compound & space group & system & theory & remark & formation energy [eV] \\
\hline
B3SnTa4 & P6_3/mmc & neutral Va(Ta) center (3-fold site), 48-atom supercell, referenced to the pure elements & DFT-HSE06 & doubtful: it includes the strain energy of another functional's geometry & 3.90 \\
Cd5S3Te3Zn & Cm & neutral Te(Cd) center (site 4 of 5), 36-atom supercell, referenced to the pure elements & SCAN+rVV10 & doubtful: it includes the strain energy of another functional's geometry & 2.34 \\
Ag3C6CdKN6 & P312 & neutral Cd(i) center, 34-atom supercell, referenced to the pure elements & r²SCAN+rVV10 & doubtful: it includes the strain energy of another functional's geometry & 1.02 \\
Al7P4Sb3 & R3 & neutral Va(Al) center (site 1 of 3), 42-atom supercell, referenced to the pure elements & DFT (LDA) & doubtful: it includes the strain energy of another functional's geometry & 4.54 \\
MoS7Se3W4 & Cm & neutral W(i) center, 30-atom supercell, referenced to the pure elements & PET-OMAD-S (machine-learned potential) & doubtful: it includes the strain energy of another functional's geometry & 3.54 \\
CuKS3Th & Cmcm & neutral Va(Cu) center, 36-atom supercell, referenced to the pure elements & MACE-MPA-0 (machine-learned potential) & - & 0.51 \\
ScNiZn3 & Pm-3m & neutral Zn interstitial, 30-atom cell, from the pure elements & PET-OMat-S (machine-learned potential) & - & 1.09 \\
YRuIn5 & P4/mmm & neutral Y interstitial, 28-atom cell, from the pure elements & DFT-PBEsol & - & -0.33 \\
Al2InP3 & R3 & neutral Va(P) center (site 4 of 4), 48-atom supercell, referenced to the pure elements & MACE-MPA-0+D3(BJ) (machine-learned potential) & - & 3.00 \\
CoCr4CuS8 & F-43m & neutral Va(Cr) center, 28-atom supercell, referenced to the pure elements & DFT-HSE06 & doubtful: it includes the strain energy of another functional's geometry & 5.71 \\
AlGa6InSb8 & P1 & neutral Va(Sb) center (site 7 of 8), 32-atom supercell, referenced to the pure elements & DFT-r2SCAN & - & 3.25 \\
CdMgO6Zn4 & P3 & neutral Cd(i) center, 36-atom supercell, referenced to the pure elements & AM05 & doubtful: it includes the strain energy of another functional's geometry & 3.99 \\